Simulation summary

Mo3Al8 [C2/m] by r²SCAN → shortest Mo–Al distance 2.54 Å, first-neighbor distance r(Al–Al) 2.65 Å
Ta2V2C3 [C2/m] by r²SCAN → shortest V–C distance 2.03 Å, shortest Ta–C distance 2.14 Å